With DFT (PBEsol), we obtain for NiTa (space group P4/nmm) a formation energy of -0.26 eV atom⁻¹.
With optB88-vdW, we obtain for AuRhF4 (space group Cmmm) (remark: doubtful: it relaxed to a cell whose proportions differ from the given one's by over 8%; without LO-TO splitting) a top zone-centre optical mode of 492 cm-1.
Calculations on AlCu4Zr (space group F-43m) with MS2 (remark: doubtful: it includes the strain energy of another functional's geometry) yield a formation energy of -0.22 eV atom⁻¹.
Calculations on SrPbSn2O6 (space group Imm2) with DFT (PBEsol) yield a mh* (harmonic average over directions) of 1.645 m₀, a GH of 66.66 GPa, a Hill Young's modulus EH of 174.6 GPa, a Hill-averaged Poisson ratio of 0.309 and a longitudinal wave velocity of the polycrystalline aggregate of 5.563 km s⁻¹.
Calculations on Ru2V (space group Immm) (-1.6% biaxial strain in the (100) plane) with OFR2 yield a N(E) within ~0.2 eV of EF of 1.351 states/eV per atom, an avg. Fermi velocity vF of 3.397 10⁵ m/s, a strain-induced change in total energy of 10.06 meV per atom and an average in-plane stress (tensile positive) of -7.369 GPa.
Calculations on ZnHgTe2 (space group P3m1) with Stillinger-Weber (force field) yield a frequency of the lowest Γ-point optical mode (negative values denote imaginary frequencies) of 28.98 cm-1.
Calculations on ZnPbF6 (space group R-3) with DD-PBE0 yield a computed bandgap energy of 4.54 eV.
Calculations on Hg3SbS4 (space group P-43m) with DFT (r2SCAN) yield a formation energy of -0.02 eV atom⁻¹.
Calculations on MgBaS2O8 (space group P-3m1) with hybrid DFT (HSE06) yield a computed minimum direct band gap of 7.658 eV.
With hybrid DFT (HSE06), we obtain for SnGaAuZr (space group P-1) a cell volume per atom of 19.2 Å^3/atom.
Calculations on ZrS (space group P4/nmm) with optB88-vdW (remark: doubtful) yield an avg. Fermi velocity vF of 4.642 10⁵ m/s.
Calculations on MgRaPH (space group P3m1) (on the lattice of RaMgAsH) with DFT (r2SCAN) (remark: without LO-TO splitting) yield a top zone-centre optical mode of 1023 cm-1.